Computed values

1. TiMo<sub>2</sub>Ir (space group #216), in the unit cell of TiMo<sub>2</sub>Al: r²SCAN average nearest-neighbour interatomic distance 2.721 Å, ⟨d⟩ from the Ir site to its 8 NNs 2.721 Å
2. Ir<sub>3</sub>Pt (space group #166): GGA-PBEsol cell parameter a 2.728 Å, unit-cell edge length c 26.66 Å, mass per unit volume 22.39 g/cm^3, average nearest-neighbour interatomic distance 2.696 Å